First-principles data

Q: What does r2SCAN on r2SCAN+rVV10 geometries give for a surface As atom (bonded to Ga, and to N of the adsorbate; 0.1 Å above the adsorbate-free surface's top heavy atom) beside reacted NF3 (split into FN (on As and Ga) and 2 × F (on Ga)) on clean (110) surface of GaAs (adsorbate coverage of 0.74 per nm²) (remark: other products may be lower)?
A: The Bader charge on As in the ground state is 0.40 e.